Computed values

Compound & Space group & Case & Functional & Remark & Result \\
\hline
MgZnS2 & P3m1 & (10-10) surface, ending in MgS over ZnS, from the bulk band edges & hybrid DFT (HSE06) & - & CBM depth below vacuum 2.77 eV \\
La3Ni3Si7 & Amm2 & (001) surface, ending in Ni over 2 Si and, on the other side, ending in La over Si and Si & DFT (r2SCAN) & - & average surface energy of the two slab faces 1.50 J m⁻²; directionally averaged mean tensile surface stress f 0.8 N/m \\
MgCuP & Pnma & Pm incorporated on the Cu sublattice (PmCu), growth conditions giving the lowest defect formation energy & r²SCAN with HSE06 band edges & further charges may be stable & E$_{form}$ at the VBM (q = +2) 4.55 eV; E$_{form}$ at the VBM (q = +1) 4.85 eV; E$_{form}$ at the VBM (q = 0) 5.34 eV \\
ZrNi$_2$Al$_5$ (001) surface & I4/mmm & outermost layer 2 Al, subsurface Ni & DFT (r2SCAN) & - & work function 3.84 eV \\
β-SnB$_4$O$_7$ & - & self-trapped hole (STH) & DFT (r2SCAN) & - & polaron stabilization energy 0.60 eV; E$_t$ − E$_v$ 1.81 eV; structural distortion energy ΔE$_{dist}$ 1.21 eV; hopping energy barrier E$_{hop}$ 0.29 eV \\
Sc$_4$Sb$_3$Se (201) surface & Cmmm & outermost layer Sc$_4$Sb$_3$Se, subsurface Sc$_4$Sb$_3$Se & DFT (r2SCAN) & - & perpendicular relaxation of the outermost scandium atoms away from the slab's central plane -0.19 Å; perpendicular relaxation of the outermost selenium atoms away from the slab's central plane -0.06 Å \\
HfZrO4 & Pc & Al on Zr's site next to Si on Hf's site, an ordered alloy & hybrid DFT (HSE06) & the host may rearrange around Al_Zr–Si_Hf(+2); another spin is within 0.1 eV & total magnetic moment in charge state +2 3 μ_B \\
BaPtAuSn$_2$ (001) surface & P4/nmm & outermost layer a half layer of Au, subsurface Sn & DFT (r2SCAN) & - & specific surface energy 0.88 J m⁻² \\